Simulation summary

formula & symmetry & functional & remark & magnetic moment [μB/atom] \\
\hline
C$_{3}$CoN$_{3}$Sr$_{3}$ & P6$_{3}$/m & r2SCAN & - & 0.00 \\
GeTi$_{2}$ & I4/mmm & r2SCAN+rVV10 & - & 0.00 \\
Ga$_{2}$SrTe$_{4}$ & Cccm & HSE06 & - & 0.00 \\
La3BO3N2 & Pnma & r2SCAN & - & 0.00 \\
Zr3TiO8 & I-42m & HSE06 & - & 0.00 \\
CsAgCO3 & Ibca & r2SCAN & - & 0.00 \\
PuPd8 & I4/mmm & r2SCAN & the magnetic order is undecided & 0.00 \\
lead-tin yellow type I (Pb$_{2}$SnO$_{4}$) & P4$_{2}$/mbc & HSE06 & - & 0.00 \\
Al8Si & I4/mmm & r2SCAN & - & 0.00 \\
Y4HgSe2 & Cmcm & r2SCAN+rVV10 & - & 0.00 \\
Pd$_{5}$Sr & P6/mmm & r2SCAN & - & 0.00 \\
pyrophanite (manganese metatitanate) & - & r2SCAN+U & - & 0.00 \\